First-principles data

PET-OMAD-S (machine-learned potential) run on trigonal Ta4Zr2C3 (P3m1, No. 156) finished: lowest optical phonon frequency at Γ (imaginary shown as negative) = 38.98 1/cm